H2CrO2 in Cmc21
functional: rVV10
remark: not the ground state; doubtful: the gap is so narrow that the bands may be inverted
conduction-band effective mass: 0.57 m_e

monoclinic GeP, sheet, 1L nanosheet
functional: rev-vdW-DF2
conduction-band effective mass: 0.27 m_e

Y3BiO4S2 in Amm2
functional: TPSS
conduction-band effective mass: 1.03 m_e

Nb2Br5Cl3 in Cm
functional: PBE+D3(BJ)
conduction-band effective mass: 1.91 m_e

WMoTe4 in Pmma, sheet, number of layers: 3
functional: vdW-DF
conduction-band effective mass: 0.45 m_e

BaSnF4 in P4/nmm
functional: PBE+D3
conduction-band effective mass: 0.66 m_e

Y2ScAlO6 in R-3
functional: PBEsol
conduction-band effective mass: 0.84 m_e

Cs2SiCl3F3 in Fmm2
functional: r²SCAN
conduction-band effective mass: 0.57 m_e

SiGeAs2O in P21
functional: PBE+D3
conduction-band effective mass: 0.31 m_e

Mg2SiGeO6 in R3
functional: PBE
conduction-band effective mass: 0.39 m_e

SnSSe in Cm, sheet, 1L nanosheet
functional: PBE+D3(BJ)
conduction-band effective mass: 0.34 m_e

rhombohedral MoS2, sheet, 1L nanosheet
functional: PBE+D3(BJ)
conduction-band effective mass: 0.47 m_e

TiSiO4 in P2
functional: PBE
remark: doubtful
conduction-band effective mass: 5.32 m_e

YSc2InN4 in I-4m2
functional: PBE
conduction-band effective mass: 0.31 m_e

YInScAlN4 in Cm
functional: LDA
conduction-band effective mass: 0.27 m_e

InGaSe2 in P-3m1
functional: r2SCAN+D3(BJ)
conduction-band effective mass: 0.12 m_e

Al3Ga3P2As3Sb in Cm
functional: PBEsol
conduction-band effective mass: 0.18 m_e

Y3In2N5 in Immm
functional: LDA
conduction-band effective mass: 0.70 m_e

Al5Ga3Te2Se3S3 in P3m1
functional: PBE+D3(BJ)
conduction-band effective mass: 0.58 m_e

CsKNaAlH6 in F-43m
functional: LDA
conduction-band effective mass: 0.62 m_e

HgSbSeS2, sheet
functional: PBEsol+D3
conduction-band effective mass: 0.32 m_e

GaAl2AsSb2 in P3m1
functional: r²SCAN
conduction-band effective mass: 0.07 m_e

As3PNb4O16 in P1
functional: PBEsol
remark: doubtful
conduction-band effective mass: 3.28 m_e

Cd6SSe2Te3 in Cm
functional: PBE+D3(BJ)
conduction-band effective mass: 0.07 m_e

Tl6Al5GaS3Se9 in P31m
functional: PBE+D3(BJ)
conduction-band effective mass: 0.10 m_e

BiSbSeTe2 in R3m, sheet, 1L nanosheet
functional: LDA
conduction-band effective mass: 0.10 m_e

Mg4Zn3O7 in C2/m
functional: r2SCAN+D3(BJ)-ATM
conduction-band effective mass: 0.31 m_e

In2TaVO8 in Amm2
functional: revPBE
remark: doubtful
conduction-band effective mass: 2.12 m_e

Be2Zn3S2Te3 in Cm
functional: PBE
conduction-band effective mass: 0.17 m_e

Si6Sn5Ge in P31m
functional: r²SCAN
remark: doubtful
conduction-band effective mass: 0.26 m_e

GaAl4P5 in Imm2
functional: PBEsol
remark: doubtful
conduction-band effective mass: 0.32 m_e

SnSi5C6 in Pm
functional: PBEsol
conduction-band effective mass: 0.29 m_e